Calculated properties

| crystal | space group | theory | result |
|---|---|---|---|
| C<sub>15</sub>H<sub>13</sub>Cl<sub>2</sub>NOS | P-1 | r²SCAN+rVV10 | electron mass (at 10° from [11−1]) 1.8 m_e; electron mass (at 28° from [101]) 3.9 m_e; electron mass (at 25° from the normal to the ac plane) 9.1 m_e |
| F6 Hg1 Rh1 Tl1 | P312 | r²SCAN shifted to the HSE06 gap | refractive index at 589 nm (across c) 1.80; refractive index at 589 nm (along c) 1.70 |
| CsLi2I3 | Cmcm | r²SCAN+rVV10 | field gradient Vzz (Cs) 2.88 ×10²¹ V/m²; field gradient's asymmetry (Cs) 0.76; quadrupole coupling size (Cs) 0.239 MHz; highest NQR line (Cs) 0.048 MHz; field gradient Vzz (Li) -0.053 ×10²¹ V/m²; field gradient's asymmetry (Li) 0.90 |
| CaMg4V3O12 | Cc | hybrid DFT (HSE06) | calculated band gap 2.7 eV |
| Np1 S8 Ti4 | R-3m | hybrid DFT (HSE06) | calculated least direct gap 0.71 eV |
| Au2 Cu1 Zn8 | C2/m | DFT (r2SCAN) | volume 15 Å³/atom |
| NbNi2Zn | Fm-3m | DFT (r2SCAN) | reflectance (450 nm) 51 %; reflectance (550 nm) 53 %; reflectance (633 nm) 56 %; reflectance (650 nm) 55 % |
| Au1 Pt2 Sc4 | R-3m | DFT (r2SCAN) | mean Bader charge (Sc) 1.61 e; mean Bader charge (Pt) -2.44 e; mean Bader charge (Au) -1.54 e |